DFT results

1. YScO3(100)/RuO2(100) junction: r2SCAN+rVV10 (remark: an idealized interface; this method failed its lab check) inverse interface capacitance with both electronic and lattice screening 0.7 m²/F, interface contribution to EOT (relaxed ions) 0.2 Å
2. Ge(001)/PdSn3 interface: r2SCAN meta-GGA interfacial energy 0.61 J/m2